{"formula": "rhombohedral strontium copper fluoride (SrCuF₆)", "sg": "R3̄m, #166", "xc": "SevenNet-0 (machine-learned potential)", "volume [A^3/atom]": 13}
{"formula": "rhombohedral intermetallic Mg₂ScPd₉", "sg": "R3̄m, #166", "xc": "DFT-PBEsol", "volume [A^3/atom]": 17}